Relaxed structures from a DFT study of the aqueous cleavage of the Si-N bond of Si(SiH3)2(NH2)-NHSiH3 (a cluster model of silicon-rich nitride) by F⁻; 3 further explicit waters

They can include metastable forms and fragments. Learned potentials proposed many of the starting structures.

The reactants' complex (1 F, 18 H, 2 N, 3 O and 4 Si atoms, charge -1, singlet), relaxed in B3LYP-D4 in a continuum of water:
28
pbc="F F F"
N -0.825 -0.227 -2.255
Si -0.079 -0.998 -0.871
Si -1.851 -2.004 0.31
Si 1.451 -2.677 -1.501
N 0.711 0.209 0.073
Si 2.349 0.39 0.574
F -1.106 2.144 1.185
O 0.882 3.805 1.41
O -2.349 1.983 -1.145
O -1.016 0.466 3.183
H -0.188 0.206 -2.927
H -1.509 -0.783 -2.773
H -2.545 -3.026 -0.524
H -1.328 -2.692 1.522
H -2.869 -1.009 0.744
H 2.554 -2.153 -2.352
H 0.702 -3.681 -2.309
H 2.054 -3.394 -0.345
H 0.07 0.932 0.442
H 2.469 0.456 2.054
H 2.978 1.624 0.03
H 3.12 -0.779 0.084
H 1.354 3.765 0.566
H 0.117 3.175 1.303
H -1.856 1.243 -1.573
H -1.914 2.073 -0.26
H -0.314 -0.152 2.932
H -1.062 1.106 2.422

The products' complex (1 F, 18 H, 2 N, 3 O and 4 Si atoms, charge -1, singlet), relaxed in B3LYP-D4 in a continuum of water:
28
pbc="F F F"
N 0.98 0.771 0.592
Si -0.636 0.625 1.25
Si -1.13 1.549 3.365
Si -2.157 -0.96 0.389
N 0.801 -0.746 -2.059
Si 2.214 -0.759 -3.056
F 0.005 -0.858 2.231
O -1.32 1.944 0.263
O 1.554 -2.704 1.049
O -1.041 1.435 -2.454
H 1.24 1.651 0.152
H 1.76 0.384 1.117
H -1.491 3 3.336
H 0.007 1.425 4.327
H -2.287 0.86 4.015
H -3.13 -0.458 -0.627
H -1.459 -2.119 -0.244
H -2.984 -1.541 1.489
H 0.247 -1.602 -2.017
H 3.287 -1.703 -2.63
H 1.822 -1.127 -4.44
H 2.787 0.61 -3.043
H 0.911 -0.355 -1.107
H -0.958 2.823 0.455
H 1.577 -2.454 0.113
H 0.979 -2.022 1.469
H -0.417 0.67 -2.432
H -1.163 1.66 -1.5

An intermediate (1 F, 18 H, 2 N, 3 O and 4 Si atoms, charge -1, singlet), relaxed in B3LYP-D4 in a continuum of water:
28
pbc="F F F"
N 1.531 -0.458 0.034
Si -0.388 0.474 0.075
Si -2.6 1.525 -0.115
Si 0.641 2.376 -0.889
N -0.304 0.302 1.813
Si -1.451 0.732 3.027
F 0.474 -2.655 -1.989
O 1.26 -3.563 0.304
O 2.186 -0.967 -2.93
O -0.936 -0.756 -0.915
H 2.211 0.048 0.606
H 1.511 -1.429 0.374
H -2.697 2.118 -1.492
H -3.799 0.628 -0.025
H -2.931 2.682 0.782
H 2.118 2.5 -0.693
H 0.41 2.428 -2.363
H 0.033 3.621 -0.332
H 0.58 -0.033 2.198
H -2.823 0.308 2.649
H -1.514 2.191 3.322
H -1.061 0.042 4.284
H 0.459 -3.775 0.806
H 0.933 -3.278 -0.595
H 3.027 -1.42 -3.085
H 1.555 -1.682 -2.631
H -0.341 -1.46 -1.296
H 1.916 -0.499 -0.92

An intermediate (1 F, 18 H, 2 N, 3 O and 4 Si atoms, charge -1, singlet), relaxed in B3LYP-D4 in a continuum of water:
28
pbc="F F F"
N 1.367 -0.535 1.065
Si 0.454 -0.527 -0.453
Si 0.951 -2.119 -2.127
Si 1.986 1.132 -1.454
N -0.976 0.495 -0.718
Si -2.545 -0.168 -1.071
F -0.711 -1.71 0.321
O -1.754 -0.996 2.764
O -1.553 1.709 1.895
O 1.093 1.717 2.678
H 1.188 -1.324 1.688
H 2.376 -0.422 0.967
H 2.425 -2.184 -2.369
H 0.51 -3.529 -1.899
H 0.357 -1.708 -3.436
H 3.445 0.872 -1.21
H 1.792 2.552 -0.997
H 1.884 1.228 -2.949
H -0.801 1.378 -1.198
H -3.323 -0.512 0.144
H -3.304 0.884 -1.803
H -2.491 -1.372 -1.939
H -1.399 -1.355 1.925
H -1.763 -0.029 2.593
H -0.647 1.859 2.251
H -1.374 1.346 0.996
H 1.191 0.913 2.086
H 1.622 2.406 2.248

An intermediate (1 F, 18 H, 2 N, 3 O and 4 Si atoms, charge -1, singlet), relaxed in B3LYP-D4 in a continuum of water:
28
pbc="F F F"
N 0.408 1.811 0.614
Si 0.551 0.197 1.267
Si 2.674 -0.771 1.624
Si -1.384 -1.025 1.846
N 0.469 -0.523 -0.702
Si 0.576 -2.284 -0.935
F 0.589 0.82 2.913
O -1.781 0.43 -1.897
O -2.411 2.162 -0.017
O -0.219 2.095 -3.142
H 0.718 2.564 1.226
H 0.689 2.003 -0.345
H 3.636 0.294 2.034
H 2.649 -1.774 2.726
H 3.265 -1.451 0.434
H -2.027 -1.768 0.724
H -1.067 -2.031 2.9
H -2.415 -0.116 2.421
H 1.221 -0.057 -1.221
H 1.772 -2.601 -1.745
H -0.652 -2.753 -1.614
H 0.685 -2.93 0.395
H -2.329 -0.177 -2.413
H -0.439 -0.171 -1.154
H -2.324 1.49 -0.759
H -1.494 2.158 0.342
H -0.499 2.966 -2.827
H -0.86 1.441 -2.696

A reactant or product on its own (1 F, 8 H, 1 N and 3 Si atoms, singlet), relaxed in B3LYP-D4 in a continuum of water:
13
pbc="F F F"
N 1.841 0.066 -0.468
Si 0.148 0.23 -0.507
F -0.381 0.945 -1.905
Si -0.823 -1.909 -0.494
Si -0.513 1.675 1.223
H 2.332 -0.677 -0.964
H 2.463 0.839 -0.238
H -2.271 -1.827 -0.822
H -0.155 -2.787 -1.493
H -0.674 -2.519 0.853
H -1.932 2.083 1.05
H -0.372 0.985 2.532
H 0.338 2.896 1.232
